First-principles data

Task: estimate the r²SCAN+rVV10 result for Al5C3N(0001) with an In(101) overlayer.
Answer: d_min (film–substrate) 2.77 Å and interface dipole Δ 0.986 eV

Q: What does r²SCAN+rVV10 with HSE06 band edges give for GaSb(110) covered by ZnTe(110)?
A: The valence band offset Ev(ZnTe) − Ev(GaSb) is -0.773 eV and the conduction band offset Ec(ZnTe) − Ec(GaSb) is 0.647 eV.
Experiment gives the interface of GaSb with ZnTe a valence band offset of 0.34 eV (in size, crystalline ZnTe on GaSb(110), photoemission) and a conduction band offset of 1.25 eV (ZnTe's edge is the higher, (110) face, crystalline ZnTe on GaSb(110), photoemission).

Task: estimate the r²SCAN+rVV10 with HSE06 band edges result for trigonal Si3N4(10-10) covered by Zr3GeO8(101).
Answer: valence band offset Ev(Zr3GeO8) − Ev(Si3N4) -1.77 eV and conduction band offset Ec(Zr3GeO8) − Ec(Si3N4) -2.19 eV

Q: What does r²SCAN+rVV10 give for BAs(111)A with a Zr3Al3C5(0001) overlayer, lattice match 2?
A: The d_min (film–substrate) is 2.11 Å and the interface dipole Δ is -1.60 eV.

Task: estimate the r²SCAN+rVV10 result for Fm-3m CaF2(110) on Pnma K2SO4(001).
Answer: work of interfacial separation 0.542 J/m², d_min (film–substrate) 2.57 Å and interface dipole Δ 0.722 eV

Q: What does r²SCAN+rVV10 give for Cu(100) with a NiGe(001) overlayer?
A: The work of interfacial separation is 2.70 J/m², the d_min (film–substrate) is 2.30 Å and the CPD is -0.221 eV.

Task: estimate the r²SCAN+rVV10 with HSE06 band edges result for Ga2Te5(121) covered by Au(100) (remark: this method failed a lab check: a barrier's change between two metals on one substrate).
Answer: electron barrier height 0.738 eV and hole barrier height 0.758 eV

Task: estimate the r²SCAN+rVV10 result for Si(100) with a CaMoO4(001) overlayer.
Answer: work of interfacial separation 1.47 J/m², d_min (film–substrate) 1.65 Å and interface dipole Δ -0.286 eV